DFT results

Compound & Space group & Method & Remark & net magnetic moment μ [Bohr magnetons per atom] \\
\hline
InVO₃ & P6₃mc & r2SCAN+U & the magnetic order is undecided & 0.4 \\
TaOsSi & Pnma & r²SCAN & - & 0.0 \\
FePd₂ & I4/mmm & r²SCAN & - & 1.3 \\
LiAsF6 & R-3 & r²SCAN & - & 0.0 \\
Ba3LaMo3O12 & R3c & r2SCAN+U & the magnetic order is undecided & 0.0 \\
Zr₂Mn₅Sn₃ & Pmn2₁ & r²SCAN & - & 0.0 \\
MgSi₃ & R-3m & r²SCAN & - & 0.0 \\
Zn₂ScAlS₅ & R3m & optB86b-vdW & - & 0.0 \\
FeZrF₇ & Cmme & r2SCAN+U+rVV10 & - & 0.0 \\
Mo₂Sb₃P₂ & P3m1 & r2SCAN+rVV10 & - & 0.0 \\
Sr2LaScO5 & Pm & r²SCAN & - & 0.0 \\
Sr3NiPt5 & Imma & r²SCAN & - & 0.0 \\
Mo2N & Fd-3m & r²SCAN & - & 0.0 \\
K₂Se₂O₇ & C2/c & HSE06 & - & 0.0 \\
Sr₂CoPdO₄ & Pm & r2SCAN+U & - & 0.0 \\
NiMnS₂ & R3m & r2SCAN+rVV10 & - & 0.0 \\
Sr₂Lu₂O₅ & P2₁/m & r²SCAN & - & 0.0 \\
Y₅Si₂ & P1 & r²SCAN & the magnetic order is undecided & 0.1 \\
orthorhombic barium disilicide & - & LAK & - & 0.0 \\
Co2NiPt & Cmcm & r²SCAN & - & 1.3 \\
Ti3NbP5 & P-62m & r2SCAN+rVV10 & - & 0.0 \\
AuSiAs & Cc & r2SCAN+rVV10 & - & 0.0 \\
BaSbTe₃ & P2₁/m & r²SCAN & - & 0.0 \\
Na₂FeN₂ & Ibam & GGA-PBEsol & - & 0.0 \\